crystal & system & theory & remark & quadrupole coupling eQVzz/h of ⁹⁹Tc [MHz] \\
\hline
α-alumina & technetium dopant on an aluminum site (Tc_Al), charge -1, spin 1/2, about C3 symmetry, nucleus: Tc with 6 O at 2.07 to 2.10 Å, part of the defect and with the most spin & DD-PBE0 on HSE06 geometries & not checked against measurements & -47.8 \\